Calculated properties

Calculations on ScAsSe2Te2 [P-6m2] with LDA (VWN) yield a calculated band gap of 0.00 eV. Calculations on layered α-LiAlO2 (+1.2% biaxial strain parallel to (0001)) with DFT-PBE yield a lowest optical phonon at the zone centre (negative if imaginary) of 218.7 cm⁻¹ and a mean electronic relative permittivity of 3.123. With PET-MAD-S 1.6 (machine-learned potential), we obtain for Nb2AgCu [P4mm] a lowest optical phonon at the zone centre (negative if imaginary) of 122.5 cm⁻¹. Calculations on 2H-WS2 with AM05 yield a calculated band gap of 1.00 eV. Experimentally, it has a band gap of 1.3 eV (single crystal, p-type). With rSCAN, we obtain for Mo3Al [Immm] (+3% [010]/[001] shear strain) a density of states within about 0.2 eV of the Fermi level of 0.721 states/eV per atom and a mean Fermi velocity of 3.917 10⁵ m/s. Calculations on body-centered cubic Nb with DFT-PBE yield a lattice constant a of 3.310 Å, a density of 8.509 g/cm³ and a mean distance to the nearest neighbour of 2.866 Å. In experiments on Nb (Im-3m), a = 3.29 Å (bcc, 298 K) and the density is 8.57 g/cm³ (cubic, 298 K). Calculations on Sn4Ge2SeTe5 [P3m1] (-1.5% biaxial strain in the (0001) plane) with DFT-PBE yield a lattice constant a of 4.303 Å, a lattice constant c of 22.54 Å, a density of 6.144 g/cm³, a mean distance to the nearest neighbour of 2.954 Å, a shortest distance from Sn to its first shell of neighbours of 2.878 Å and a longest distance from Sn to its first shell of neighbours of 3.375 Å. With DFT-r2SCAN, we obtain for La8Mn4O17 [C2] a calculated gap between filled and empty bands at the mesh's k-points, which can be wider than the band gap (0 if under 0.1 eV) of 0.67 eV. With DFT-PBEsol, we obtain for Ru3Pt [P-6m2] (-1.5% biaxial strain parallel to (0001)) a lattice constant a of 2.667 Å, a lattice constant c of 17.51 Å, a density of 15.34 g/cm³, a mean distance to the nearest neighbour of 2.621 Å, a shortest distance from Pt to its first shell of neighbours of 2.667 Å and a longest distance from Pt to its first shell of neighbours of 2.764 Å. With rVV10, we obtain for MoSn2Se6 [C2/m] (remark: not the ground state) a formation energy of -0.28 eV per atom. With DFT-r2SCAN, we obtain for CoZnTe2 [P-4m2] (-1.5% biaxial strain parallel to (001)) a net magnetic moment of 0.00 μB per atom. With PBE+D3(BJ), we obtain for CaSi2 [P6/mmm] (on the lattice of BaSi2) an elastic constant C44 of 7.55 GPa. With DFT-r2SCAN, we obtain for GeSi3 [P2/m] (-0.8% biaxial strain in the (100) plane) a longest distance from Si to its first shell of neighbours of 2.381 Å and a strain normal to the (100) plane of 0.324 %. With DFT-r2SCAN, we obtain for Au3CuSn4 [P2/m] (+1.5% [001] uniaxial strain) a longest distance from Au to its first shell of neighbours of 2.971 Å and a mean transverse strain of -0.624 %. With DFT-PBE, we obtain for chalcopyrite CuGaSe2 [I-42d] a lattice constant a of 5.678 Å, a lattice constant c of 11.27 Å, a density of 5.325 g/cm³ and a mean distance to the nearest neighbour of 2.443 Å. When it is measured, a = 5.596, c = 11.004 Å (chalcopyrite) and the density is 5.56 g/cm³ (chalcopyrite). With DFT-PBEsol, we obtain for HfGeO4 [P21212] a density of 8.204 g/cm³, a mean distance to the nearest neighbour of 1.916 Å, a lattice constant a of 4.636 Å, a lattice constant b of 5.007 Å, a lattice constant c of 5.495 Å and a mean distance from the Ge site to its 7 nearest neighbours of 2.109 Å. With PET-OMAD-S (machine-learned potential), we obtain for NaCaI3 [Pnma] a bulk modulus of 9 GPa. Calculations on LiPtF6 [R-3] ((0001) biaxial strain, ε∥ = +1.5%, ε⊥ = 0) with rSCAN yield a density of states within about 0.2 eV of the Fermi level of 0.951 states/eV per atom, an energy relative to the unstrained cell of -0.275 meV/atom and a mean in-plane stress, positive in tension of 0.760 GPa. With DFT-PBEsol, we obtain for ZrTiN2 [P4/mmm] (-1.5% strain along the [001] axis, no transverse cell relaxation) a mean distance to the nearest neighbour of 2.165 Å, a shortest distance from Ti to its first shell of neighbours of 2.165 Å and a longest distance from Ti to its first shell of neighbours of 2.203 Å. Calculations on Ni4Ag5Sn3 [P3m1] with DFT-PBEsol yield a volume of 15.6 Å³ per atom. Calculations on InGaAs2 [P3m1] (at 6 gigapascals) with DFT (LDA) yield a volume of 23.2 Å³ per atom. With DFT (LDA), we obtain for AlB2N3 [Cm] (at 2 gigapascals) (remark: doubtful) a hole mass (harmonic mean over directions) of 1.087 m_e. With DFT (LDA), we obtain for Sn3N4 [I-43d] (remark: doubtful) a hole mass (harmonic mean over directions) of 1.042 m_e. Calculations on GeSiC2 [Amm2] with GFN1-xTB (tight binding) (remark: doubtful: it relaxed to a cell whose proportions differ from the given one's by over 8%) yield a volume of 17.6 Å³ per atom.